monoclinic gallium oxide, Fe interstitial defect, charge +1, 3 unpaired electrons by DFT-r2SCAN (remark: rough, as an atom is too loosely held to be harmonic) → radial force constant of the shortest Fe–O pair 17.9 eV/Å², Fe–O stretching force constant for the 2nd to 3rd nearest O atoms 6.9 eV/Å², radial force constant of the shortest Fe–Ga pair 6.7 eV/Å²